Formula & System & Theory & Remark & Result \\
\hline
4-atom W cluster on clean Si(100), p(2×2) asymmetric-dimer reconstruction & - & r²SCAN+rVV10 & this method missed its lab check; reactions weren't searched for, so a lower one may exist & relative energy of the surface-bond-cleaving geometry versus the lowest-lying intact geometry -0.37 eV \\
second transition state in the aqueous cleavage of the Si-Si bond of Si(SiH3)2(OH)-SiH3 (a cluster model of silicon) by water (helped by ethylenediamine) & 3 further explicit waters, etchant at 1 mol/L, associative path; at this point: Si-Si breaks and H transfer & ωB97M-V/SMD//B3LYP-D4 & - & Wiberg bond index (WBI) for the Si-Si bond to the departing group 0.63; IAO-derived charge of the silicon center 0.81 e; charge of the departing Si atom in the intrinsic atomic orbital basis 0.06 e \\
amorphous SiO2 with 4.1 OH per nm² & C atom (in C4H13N2Si; bonded to 3 H and N; one of 4 alike) of the adsorbed product of the step O-H* + SiH(NMe2)3 → O-SiH(NMe2)2* + HNMe2, coverage 0.69 per nm² & PBEsol ΔSCF on r²SCAN+rVV10 geometries & not checked against measurements; one small patch, and a learned potential made the glass; the surface is metastable, as it has a lower form; the product may have lower forms & C 1s core-electron binding energy shift (ΔCEBE) from C attached to 3 H and one N in gaseous (Me2N)3SiH 0.14 eV \\
Ru(dmbd)(CO)3 adsorbed on Ru(0001) & dmbd: 2,3-dimethylbutadiene & r²SCAN+rVV10//rev-vdW-DF2 & the same calculation in rev-vdW-DF2 missed its lab check on binding energies; a ligand is bound by another atom than usual; some starts fell apart, so it may be short-lived & G_ads (harmonic), 10 Pa, 200 °C -2.85 eV; G_ads (harmonic), 10 Pa, 300 °C -2.52 eV; G_ads (harmonic), 10 Pa, 400 °C -2.19 eV \\
gaseous WH3⁺ & quintet, rearranged, cation of: tungsten trihydride & ωB97X-D3(BJ) & a ground state's spin is unsure & shortest W–H distance 1.677 Å \\
dangling bond on an N atom bonded to three Ga, near Si3N4/polar-GaN interfaces & in GaN, 1.0 Å from interface 2 (Si3N4 on N-face GaN(000-1)), EF at the GaN VBM, referenced to molecular H2 & r²SCAN & one site in one model; the defect moves or rebonds away from this site; not checked against measurements & E^f (q = -1), H-passivated site as reference 2.21 eV \\
OH-terminated amorphous HfO2 (6.7 OH nm⁻²) & dimethylbis(methylcyclopentadienyl)hafnium adsorbed on a full inhibitor layer of acetic acid (bound by AcOH + OH* → C2H3O2* + H2O; 6.7 per nm²), cell footprint 1.19 nm² & transition-state theory on r²SCAN+rVV10 & not checked against measurements; one patch of a glass that a learned potential made; with estimated vibrations & Ea(molecular desorption, 250 °C) in the Arrhenius rate law 0.73 eV; log10 A (s⁻¹), molecular desorption, 250 °C 18.4; log10 of the first-order rate constant for molecular desorption in s⁻¹ at 150 °C 9.7; log10 of the first-order rate constant for molecular desorption in s⁻¹ at 250 °C 11.4; log10 of the first-order rate constant for molecular desorption in s⁻¹ at 350 °C 12.5 \\
3C-carborundum & Zn on the Si site (ZnSi), energetically preferred configuration in each charge state & DD-r²SCAN & not checked against measurements & Ω_rel for q = -1 with EF at the valence-band maximum 5.5 Å^3; relaxation volume ΔV_rel of the -1 charge state, Fermi energy at the conduction band edge 5.8 Å^3; dΔE_f/dε for (001) in-plane biaxial strain (positive in tension), q = -1, εF = 0 at the VBM -108 meV/%; strain sensitivity of the defect formation energy under [110] uniaxial tensile stress, signed minimum over orientations (q = -1, Fermi level at VBM) -79 meV/%; maximum strain derivative of the defect formation energy over orientations, uniaxial tension along [110], charge state -1, Fermi level at the VBM -36 meV/% \\
A-type lanthanum(III) oxide & O vacancy (VO), O site with 6 La ligands, mean bond length 2.73 Å, net spin moment 0 μB when the charge is 0 and 1 μB when it is -1 & HSE & one charge is never the lowest (negative U); the host also self-traps holes; such values missed their lab check & emission bandwidth at 0 K for hole capture by a center of charge -1 0.47 eV \\
clean TiN(100) surface & reaction RuCp2 → C10H9Ru* + H* (by C-H scission, with the H going to the surface's N; RuCp2 = bis(cyclopentadienyl)ruthenium) at a full inhibitor layer of acetic acid (bound by AcOH → C2H3O2* + ½ H2; 5.6 per nm²), lateral cell area 1.78 nm², under 10 Pa of gas & transition-state theory on optB88-vdW//r²SCAN+rVV10 & not checked against measurements; a higher saddle may lie on the way; a product has no bond to the surface, and might desorb; the product can fall back, so it assumes a further step that takes 1 s; with estimated vibrations & log10 of the site-normalised net rate (s⁻¹) at 150 °C, parallel reactions not considered -39.1; log10 of the site-normalised net rate (s⁻¹) at 250 °C, parallel reactions not considered -34.0; log10 of the site-normalised net rate (s⁻¹) at 350 °C, parallel reactions not considered -30.5 \\
amorphous 3:1:1 indium-gallium-zinc oxide & O atom (bonded to 2 Ga and 1 Zn; 3.53 Å from the defect) at an O vacancy (charge +2; the missing O was bonded to 2 In and 2 Zn; nearest metals Zn at 2.2 Å, Zn at 2.7 Å, In at 2.9 Å, Ga at 3.1 Å and Ga at 3.1 Å) & LAK on r²SCAN geometries & such values missed their lab check; a learned potential made the glass & ¹⁷O quadrupolar coupling constant C_Q 4.38 MHz \\
the reaction AlH3* → AlH2* + H* on Al-terminated θ-CuAl2(001) & - & r²SCAN+rVV10//rev-vdW-DF2 & the same calculation in rev-vdW-DF2 missed its lab check; the saddle is mainly another motion than the bond's breaking & forward barrier Ea,fwd, referenced to the adsorbed reactant 0.46 eV; apparent activation barrier, referenced to the gas-phase reactant -1.77 eV \\
melt-quenched amorphous InGaZnO4 (quench rate 3 K/ps) & In atom (bonded to 6 O; 3.99 Å from the defect) at interstitial H (charge -1; as H on metal; nearest metals Zn at 1.5 Å, Ga at 2.5 Å, Ga at 2.7 Å, In at 2.9 Å and Ga at 3.0 Å) & LAK on r²SCAN geometries & such values missed their lab check, which had only other elements; a learned potential made the glass; usually not the lowest form at this charge; includes a lasting rearrangement of the glass & ¹¹⁵In NQCC (C_Q) 160 MHz \\
gallium zinc oxide (amorphous, 2 Ga per 1 Zn) & Ga atom (with a share of the trapped electrons; neighbours O at 1.84, 1.88 and 2.00 Å; nearest metal Zn at 2.49 Å; 2.49 Å from the defect) at interstitial H (charge -1; as a hydroxyl; nearest metals Ga at 2.5 Å, Ga at 2.5 Å, Zn at 2.6 Å, Zn at 2.7 Å and Ga at 3.1 Å) & HSE06 ΔSCF on r²SCAN geometries & not checked against measurements; a learned potential made the glass; metals trap two of the electrons, and in HSE06 such forms are almost never as stable as charge +1; includes a lasting rearrangement of the glass; without the cell's charged background, about 0.2 eV higher per unit of positive charge & Ga 2p chemical shift in binding energy, referenced to the average of all Ga sites in the defect-free film -0.33 eV \\
gas-phase reaction SiMe3(iPr) → SiMe3 + iPr & - & a collision-limit estimate on ωB97M(2)//PBE0-D3(BJ) & not checked against measurements & upper bound on log10(k∞/s⁻¹) at 200 °C -19.9; upper bound on log10(k∞/s⁻¹) at 300 °C -13.0; upper bound on log10(k∞/s⁻¹) at 400 °C -8.2 \\
gaseous Te(SiH3)Cl & name: chloro(silyl)tellurium & ωB97X-D3(BJ) & - & Hirshfeld atomic charge of Te 0.09 e; net Hirshfeld charge of the SiH3 fragment 0.06 e; Hirshfeld atomic charge of Cl -0.14 e \\
gaseous ScCl & name: scandium monochloride & PBE0-D3(BJ)//ωB97X-D3(BJ) & not checked against measurements; a ground state's spin is unsure; not a one-electron transition, so may not be a spectrum's first strong band & ionisation energy (vertical) 6.43 eV \\
single gas-phase pair of neutral Mg and K atoms & lowest potential curve found, separated-atom asymptote set to zero & scalar-relativistic Hartree-Fock & not checked against measurements & pair potential V(r) at r = 0.4 Å 1103.3 eV; pair potential V(r) at r = 0.45 Å 806.7 eV; pair potential V(r) at r = 0.5 Å 595.0 eV; pair potential V(r) at r = 0.6 Å 344.4 eV; pair potential V(r) at r = 0.7 Å 216.3 eV; pair potential V(r) at r = 0.8 Å 146.1 eV \\
dissociative electron attachment to gas-phase NCl2Br yielding Cl⁻ and NClBr & - & CCSD(T)//ωB97X-D3(BJ) & not checked against measurements & reaction threshold energy from thermochemistry at 0 K -2.00 eV \\
the gas-phase dissociative ionization e⁻ + CuFCl → CuF⁺ + Cl + 2 e⁻ & - & r²SCAN-D4//ωB97X-D3(BJ) & not checked against measurements; an electronic state is unsure & reaction threshold energy from thermochemistry at 0 K 13.66 eV \\
single K adatom on free-standing monolayer h-BN with an H-terminated six-atom ring vacancy (6 rim atoms, one H each) & as adsorbed & r²SCAN+rVV10 & this method missed its lab check & out-of-plane distance from the centre plane of the sheet 2.89 Å \\
gaseous SnH2(CO) & name: carbonyldihydridotin & ωB97M-V//ωB97X-D3(BJ) & - & cation relaxation energy (E_relaxed − E_neutral geometry) -0.47 eV \\
clean Mo(110) surface & (diethylamino)trimethylsilane adsorbed, lateral cell area 1.12 nm², under 10 Pa of gas & transition-state theory on optB88-vdW//r²SCAN+rVV10 & not checked against measurements & base-10 logarithm of the equilibrium fractional coverage of the intact adsorbate at 250 °C, without reactions -5.0 \\
reaction Ti(Cp)* + H* → Ti* + CpH* on Si-terminated C54-TiSi2(111) & - & optB88-vdW//rev-vdW-DF2 & this method puts whole depositions too far uphill & reaction energy at infinite separation of the adsorbed species 2.06 eV \\
monoclinic (P21/c) Hf0.5Zr0.5O2 with La on 6.25% and Al on 6.25% of cation sites and compensating vacancies on 3.12% of O sites & fully relaxed, single Hf14Zr14La2Al2O62 SQS & GGA-PBEsol & not checked against measurements & smallest pseudocubic lattice constant 5.119 Å; intermediate pseudocubic lattice parameter 5.191 Å; longest edge of the pseudocubic cell 5.286 Å \\
the gas-phase dissociative ionization e⁻ + SnMe(OMe)3 → SnMe(OMe)2 + OCH3⁺ (rearranged) + 2 e⁻ & - & PBE0-D3(BJ)//ωB97X-D3(BJ) & not checked against measurements & reaction threshold energy from thermochemistry at 0 K 10.42 eV \\
amorphous 3:1:2 indium-gallium-zinc oxide & O atom (bonded to 3 In and 1 Zn; 3.71 Å from the defect) at an O vacancy (charge +2; the missing O was bonded to 3 In and 1 Zn; nearest metals Zn at 1.9 Å, In at 1.9 Å, In at 2.6 Å, In at 2.9 Å and In at 3.0 Å) & LAK on r²SCAN geometries & such values missed their lab check; a learned potential made the glass & ¹⁷O quadrupolar coupling constant C_Q -2.15 MHz \\
*SiCl3CH3 → *CH3 + *SiCl3 on the Si-terminated (112) facet of tetragonal-phase WSi2 & - & rev-vdW-DF2 & not checked against measurements & reaction energy at infinite separation of the adsorbed species -1.17 eV \\
180° domain wall on the (010) plane of Pca2_1 ZrO2 & tetragonal pattern retained, half-cell shift of the polar layers, εa = 0% and εb = +3% normal to the polar axis & r²SCAN+rVV10 & not checked against measurements & computed energy band gap (of a single domain, on the supercell's k-mesh) 4.31 eV; computed energy band gap (with the walls, on the supercell's k-mesh) 4.30 eV; valence band maximum relative to that of a single domain 0.02 eV; conduction-band edge shift relative to a single domain 0.01 eV \\
gas-phase reaction BiEt2 → BiEt + Et & - & a collision-limit estimate on CCSD(T)//PBE0-D3(BJ) & not checked against measurements & upper bound on log10(k∞/s⁻¹) at 200 °C 2.3; upper bound on log10(k∞/s⁻¹) at 300 °C 5.3; upper bound on log10(k∞/s⁻¹) at 400 °C 7.4 \\
amorphous 2:2:1 indium-gallium-zinc oxide & O atom (bonded to 3 Ga; 3.12 Å from the defect) at interstitial H (charge -1; as a hydroxyl; nearest metals Ga at 2.4 Å, Zn at 2.6 Å, Zn at 2.6 Å, In at 2.8 Å and Ga at 2.9 Å) & r²SCAN & such values missed their lab check; a learned potential made the glass; it may ionize in a larger cell; metals trap two of the electrons, and in HSE06 such forms are almost never as stable as charge +1 & ¹⁷O quadrupolar coupling constant C_Q 4.62 MHz; ηQ 0.34 \\
MnP-type PdSi(010) under a thin melt-quenched SiO2 layer & layer of 39 atoms per nm², mean of 2 samples, 137 Å² surface cell & r²SCAN & a learned potential made the layer & d(Pd–O), mean over bonds between added atoms and substrate 2.38 Å; d(Pd–Si), mean over bonds between added atoms and substrate 2.41 Å; d(Si–O), mean over bonds between added atoms and substrate 1.65 Å; ⟨d(Si–Si)⟩ for adsorbate–substrate bonds 2.40 Å \\